monoclinic GaRh4GeAs2 in Pm, #6, (10-1) facet
functional: r2SCAN+rVV10
surface energy: 1.72 J/m²

cubic SnCuSc in F-43m, #216, (111) facet
functional: DFT (r2SCAN)
surface energy: 1.57 J/m²